First-principles data

Formula	Symmetry	System	Theory	Remark	Result
Cu2MoWO7	P-1	-	DFT-PBEsol	-	orientationally averaged effective hole mass (harmonic average) 1.515 mₑ; Voigt–Reuss–Hill shear modulus 24.72 GPa; Hill-averaged Young's modulus 66.91 GPa; maximum phonon frequency at Γ (simulation cell) 938.9 cm-1; ΔH$_{mix}$ relative to Cu$_2$Mo$_2$O$_7$ (P$\bar{1}$) and Cu$_2$W$_2$O$_7$ (P$\bar{1}$) -3.295 meV atom⁻¹; isotropic Poisson ratio (VRH) 0.354
NbTa$_4$Hf$_3$C$_8$	P2/m, No. 10	v$_{C}$ (q = 0) (next to 3 Hf and 3 Ta), 32-atom cell	hybrid DFT (HSE06)	-	DOS near E$_F$ (about ±0.4 eV) 0.259 states/eV per atom
dinickel silicide (Ni$_2$Si)	-	(100) thin film, about 8 Å thick, with Co for the outermost Ni	SCAN+rVV10	-	theoretical VBM–CBM gap 0.00 eV
Ga$_3$InSe$_3$S	R3m, No. 160	-	r2SCAN+D3(BJ)	-	theoretical largest eigenvalue gap in the neighborhood of the Fermi level 1.289 eV; theoretical HOMO-LUMO energy gap ΔE$_{HL}$ 1.289 eV
InBNP	Cm, No. 8	-	r2SCAN+D3(BJ)	-	average volume per atom 15.6 A^3/atom
In$_3$PdCa$_3$Ge$_2$	P$\bar{6}$2m, No. 189	-	PET-OMat-S (machine-learned potential)	-	C$_{44}$ 40.73 GPa; isotropic Poisson ratio (VRH) 0.251; polycrystalline longitudinal sound velocity 4.130 km/s; polycrystalline transverse sound velocity 2.381 km/s; Debye temperature from elastic wave velocities 273.5 K
(110) Zn$_4$AuPd$_3$ surface	P4/mmm, No. 123	4.1 Å film	vdW-DF2	doubtful: it includes the strain energy of another functional's geometry	E$_{surf}$ 0.81 J/m²
Ga$_4$AgBa$_2$Ge$_3$	P$\bar{4}$m2, No. 115	Ga$_{Ge}$ (q = 0) (5-fold site), 30-atom cell	DFT (r2SCAN)	-	DOS near E$_F$ (about ±0.4 eV) 0.322 states/eV per atom
Zr$_3$GeSi	C2/m, No. 12	v$_{Zr}$ (q = 0) (next to 2 Ge and 4 Si), 30-atom cell, from the pure elements	DFT (LDA)	doubtful: it includes the strain energy of another functional's geometry	E$_{form}$ 4.24 eV
PdTa$_2$Se$_6$	C2/m, No. 12	Cl$_{Se}$ (site 3 of 3), 1 in 30	SevenNet-l3i5 (machine-learned potential)	doubtful: it includes the strain energy of another functional's geometry	energy of substitution -0.34 eV
CuKS	P6$_3$/mmc, No. 194	v$_{S}$ (q = 0), 24-atom cell	DFT (r2SCAN)	-	average outward displacement of the defect's nearest neighbors -1.028 angstrom; maximum atomic displacement in the host lattice 1.150 angstrom
(010) NiPtGe$_2$ surface	P2$_1$/m, No. 11	7.2 Å film	PET-OMat-S (machine-learned potential)	-	E$_{surf}$ 1.13 J/m²